* TiTaCNBr2 (Pmm2): r2SCAN meta-GGA net moment 0.0 μB per atom
* Co3Ni4Zn (I4/mmm, No. 139): r2SCAN meta-GGA net moment 1.0 μB per atom
* ZrNbO3N (Pca2_1, No. 29): HSE06 hybrid DFT net moment 0.0 μB per atom
* Mg8Ti2CO9 (R-3m, No. 166): r2SCAN meta-GGA net moment 0.0 μB per atom
* La2Y (Cmcm, No. 63): DFT (PBEsol) net moment 0.0 μB per atom
* KNiO2 (I-42d): r2SCAN+U net moment 0.0 μB per atom
* MgGaAlGeAs4 (I-4, No. 82): r2SCANh net moment 0.0 μB per atom
* Cu3Pd2Au4Te12 (P-31m, No. 162): vdW-DF-cx net moment 0.0 μB per atom
* HfTa4As5 (I41): r2SCAN+rVV10 net moment 0.0 μB per atom
* Au5Si3 (C2/m, No. 12): r2SCAN meta-GGA net moment 0.0 μB per atom
* actinium nitride (AcN) (Fm-3m, No. 225): r2SCAN meta-GGA net moment 0.0 μB per atom
* Cs2Cu2In2Te5 (I-4): r2SCAN+rVV10 net moment 0.0 μB per atom
* Mg15CdTe32 (R-3, No. 148): HSEsol net moment 0.0 μB per atom
* Au4Be3 (Im-3m, No. 229): DFT (PBEsol) net moment 0.0 μB per atom
* CsHgGaTe3 (C2/c, No. 15): r2SCAN+rVV10 net moment 0.0 μB per atom
* Ga7N6 (P3m1, No. 156): r2SCAN meta-GGA net moment 0.0 μB per atom